Calculated properties

According to PBEsol+U, a Mn_Sn center in chalcopyrite As2SnZn (substituted fraction x = 1/10) (remark: doubtful: the moment doesn't fit the electron count, so bands are partly filled on this k-mesh) has a total spin magnetic moment of the cell of 3.75 Bohr magnetons and a largest local spin magnetic moment μ_spin of 4.110 Bohr magnetons. According to MS-B86bl, a Te_Br center in BrCaI2Rb (space group P2_1/m) (substituted fraction x = 1/6) has a total spin magnetic moment of the cell of 0.999 Bohr magnetons and a largest local spin magnetic moment μ_spin of 0.447 Bohr magnetons. At the PBEsol+U level, a Ta_Pu center in O4PuSr (space group R-3m) (substituted fraction x = 1/4) shows a total spin magnetic moment of the cell of 5 Bohr magnetons and a largest local spin magnetic moment μ_spin of 2.582 Bohr magnetons. At the r2SCAN meta-GGA level, a Sn_Al center in AlCd2LiSe4 (space group I-4) (substituted fraction x = 1/5) shows a total spin magnetic moment of the cell of 0.967 Bohr magnetons and a largest local spin magnetic moment μ_spin of 0.163 Bohr magnetons. At the r2SCAN+rVV10 level, a V_O^0 center (site 1 of 2) in Cr2K2O8Pb (space group R-3m) (26-atom simulation cell) shows a total spin magnetic moment of the cell of 2 Bohr magnetons and a largest local spin magnetic moment μ_spin of 1.554 Bohr magnetons. According to WC, a neutral In vacancy (site 1 of 2) in CsTlIn2I4 (space group P2/m) (32-atom cell) (remark: doubtful: the moment doesn't fit the electron count, so bands are partly filled on this k-mesh) has a total spin magnetic moment of the cell of 0.662 Bohr magnetons and a largest local spin magnetic moment μ_spin of 0.055 Bohr magnetons. According to r2SCAN+D3(BJ)-ATM, a Ga_As^0 center (site 3 of 3) in As2GaIn3P2 (space group P-4m2) (32-atom simulation cell) (remark: doubtful: the moment doesn't fit the electron count, so bands are partly filled on this k-mesh) has a total spin magnetic moment of the cell of 1 Bohr magnetons and a largest local spin magnetic moment μ_spin of 0.184 Bohr magnetons. According to DFT (PBEsol), a Rb_Ba center (site 2 of 3) in Ba5Hf4S13 (space group I4/mmm) (substituted fraction x = 1/10) (remark: doubtful) has a total spin magnetic moment of the cell of 0.459 Bohr magnetons and a largest local spin magnetic moment μ_spin of 0.045 Bohr magnetons. According to revTPSS, a Sb_Se center (site 4 of 7) in HfSSe7Sn3 (space group P3m1) (substituted fraction x = 1/21) (remark: doubtful: the moment doesn't fit the electron count, so bands are partly filled on this k-mesh) has a total spin magnetic moment of the cell of 0.750 Bohr magnetons and a largest local spin magnetic moment μ_spin of 0.114 Bohr magnetons. According to DFT-LDA, a V_U^0 center in AsSbU (space group P4/nmm) (24-atom simulation cell) (remark: doubtful) has a total spin magnetic moment of the cell of 3.037 Bohr magnetons. At the r2SCAN meta-GGA level, a F_O center (4-fold site) in Ba2O5Sc2 (space group Cm) (substituted fraction x = 1/20) shows a total spin magnetic moment of the cell of 1 Bohr magnetons and a largest local spin magnetic moment μ_spin of 0.065 Bohr magnetons. According to DFT (PBEsol), a Sc_Zn center in hexagonal TeZn (space group P6_3mc) (substituted fraction x = 1/18) (remark: doubtful: the moment doesn't fit the electron count, so bands are partly filled on this k-mesh) has a total spin magnetic moment of the cell of 0.586 Bohr magnetons and a largest local spin magnetic moment μ_spin of 0.312 Bohr magnetons. According to r2SCAN meta-GGA, Mn substituting for Ag in BaAgTeF (space group P4/nmm) (1 in 8) has a total spin magnetic moment of the cell of 4.074 Bohr magnetons and a largest local spin magnetic moment μ_spin of 4.042 Bohr magnetons. According to DFT-LDA, a Nb_Ge center in orthorhombic GeS (space group Pnma) (substituted fraction x = 1/16) (remark: doubtful: the moment doesn't fit the electron count, so bands are partly filled on this k-mesh) has a total spin magnetic moment of the cell of 2.865 Bohr magnetons and a largest local spin magnetic moment μ_spin of 1.430 Bohr magnetons. At the r2SCAN meta-GGA level, a Pd_Ta center in O5Ta2 (space group Cmmm) (with 12.5% palladium) shows a total spin magnetic moment of the cell of 1 Bohr magnetons and a largest local spin magnetic moment μ_spin of 0.285 Bohr magnetons. At the r2SCAN meta-GGA level, a Sb_S center (3-fold site) in Cu2S4Tl2Zr (space group P-1) (substituted fraction x = 1/12) (remark: doubtful: the moment doesn't fit the electron count, so bands are partly filled on this k-mesh) shows a total spin magnetic moment of the cell of 0.778 Bohr magnetons and a largest local spin magnetic moment μ_spin of 0.103 Bohr magnetons. According to r2SCAN meta-GGA, Cd substituting for W (6-fold site) in La2W2O9 (space group P-1) (1 in 4) has a total spin magnetic moment of the cell of 4 Bohr magnetons and a largest local spin magnetic moment μ_spin of 0.896 Bohr magnetons. According to DFT (PBEsol), a Mo_Mg center in ringwoodite (Mg2O4Si) (substituted fraction x = 1/16) has a total spin magnetic moment of the cell of 2 Bohr magnetons and a largest local spin magnetic moment μ_spin of 1.255 Bohr magnetons. According to BEEF-vdW, a V_La^0 center in double perovskite La2LiO6Ru (40-atom simulation cell) (remark: not the ground state) has a total spin magnetic moment of the cell of 9 Bohr magnetons and a largest local spin magnetic moment μ_spin of 1.630 Bohr magnetons. At the SCAN+rVV10 level, a Cl_O center in NiC4N2H8O4 (space group C2/m) (substituted fraction x = 1/8) shows a total spin magnetic moment of the cell of 5 Bohr magnetons and a largest local spin magnetic moment μ_spin of 1.666 Bohr magnetons. According to DFT (PBEsol), P substituting for In in wolframite-type InVO4 (space group P2/c) (1 in 4) has a total spin magnetic moment of the cell of 2 Bohr magnetons and a largest local spin magnetic moment μ_spin of 1.061 Bohr magnetons. At the r2SCAN+D3(BJ) level, a N_O center in Ba2O6SnTi (space group Fm-3m) (substituted fraction x = 1/24) shows a total spin magnetic moment of the cell of 1 Bohr magnetons and a largest local spin magnetic moment μ_spin of 0.656 Bohr magnetons. At the PBEsol+D3 level, a V_Si^0 center (site 2 of 2) in GeO8Si2Sn (space group P2) (24-atom simulation cell) shows a total spin magnetic moment of the cell of 4 Bohr magnetons and a largest local spin magnetic moment μ_spin of 0.637 Bohr magnetons. According to DD-RSH-CAM, a Ta_Te center in O3Te (space group P6_322) (substituted fraction x = 1/12) has a total spin magnetic moment of the cell of 1 Bohr magnetons and a largest local spin magnetic moment μ_spin of 0.150 Bohr magnetons.